Computed values

Calculations on a Zr monomer at a close-packed step on Pt(100) with transition-state theory on PBEsol with r2SCAN+rVV10's prefactor (remark: the same calculation in r2SCAN+rVV10 missed its lab check on barriers; the adatom is metastable, as it's lower once it enters or rearranges the surface) yield a hopping rate per path for step descent at 25 °C of 3.2e-18 s⁻¹, a hopping rate per path for step descent at 100 °C of 3.3e-12 s⁻¹, a hopping rate per path for step descent at 250 °C of 2.4e-05 s⁻¹ and a hopping rate per path for step descent at 400 °C of 0.15 s⁻¹. With transition-state theory on PBEsol, we obtain for one Fe adatom at the triangular-microfaceted B step of the Ru(0001) surface (remark: the same calculation in r2SCAN+rVV10 missed its lab check on barriers) a hopping rate per path for step descent at 25 °C of 2.8 s⁻¹, a hopping rate per path for step descent at 100 °C of 710 s⁻¹, a hopping rate per path for step descent at 250 °C of 390000 s⁻¹ and a hopping rate per path for step descent at 400 °C of 1.3e+07 s⁻¹.